Computed values

## β-Si3N4 (space group P63/m), Mn on Si's site, charge -1, spin 2, about Cs symmetry, nucleus: Mn with 4 N at 1.85 to 1.93 Å, part of the defect and with the most spin
PBEsol on HSE06 geometries results
remark: not checked against measurements; the sign means little, as η is near 1
quadrupole coupling eQVzz/h of ⁵⁵Mn: 72.3 MHz